Simulation summary

According to r2SCAN, hexagonal AlLaCa (P63/mmc) has a ΔEf of -0.33 eV per atom. According to r2SCAN+rVV10, tetragonal ordered Mg0.5Hg0.25Zn0.25S (I-42m) has a ΔEf of -1.11 eV per atom. At the r2SCAN level, Nb3Co3C (Fd-3m) shows a ΔEf of -0.25 eV per atom. At the r2SCAN+rVV10 level, Cu16Mg7CrSn8Te32 (I222) shows a ΔEf of -0.33 eV per atom.